* trigonal TlCuAu₂S₂ (P3̄1m, no. 162): HSE volume 26.6 Å³/atom